First-principles data

Crystal & Symmetry & Case & Theory & Remark & Impurity–vacancy binding energy (positive if attractive) [eV] \\
\hline
Ru$_2$Al$_3$ & I4/mmm & Ni diffusing by the vacancy mechanism, substitutional on the Al site, paired with V_Al & DFT (r2SCAN) & not checked against measurements & 0.08 \\
HfN & Fm-3m & Ge migration by the vacancy mechanism, on N's site, paired with a vacancy of N & DFT (r2SCAN) & not checked against measurements & 0.21 \\
AuAl2 & Fm-3m & Bi migration by the vacancy mechanism, on Al's site, paired with a vacancy of Al & optB86b-vdW on r²SCAN geometries & not checked against measurements & 0.66 \\
tantalum disilicide & P6$_2$22 & Ir diffusing by the vacancy mechanism, substitutional on the Si site, paired with V_Si & DFT (r2SCAN) & not checked against measurements & 0.53 \\
vanadium nitride & P$\bar{6}$m2 & Nb diffusing by the vacancy mechanism, on the V sublattice, in a pair with one V vacancy & RPBE on r²SCAN geometries & not checked against measurements & 0.57 \\
hafnium diboride & P6/mmm & Co diffusing by the vacancy mechanism, substitutional on the Hf site, paired with V_Hf & PBEsol on r²SCAN geometries & not checked against measurements; may not be converged with the cell's size & -0.03 \\
Pd2Si & P-62m & Mn migration by the vacancy mechanism, on Pd's site, paired with a vacancy of Pd & PBEsol on r²SCAN geometries & not checked against measurements & 0.07 \\
Ta2C & P-3m1 & Sc migration by the vacancy mechanism, on Ta's site, paired with a vacancy of Ta & RPBE on r²SCAN geometries & not checked against measurements & 0.50 \\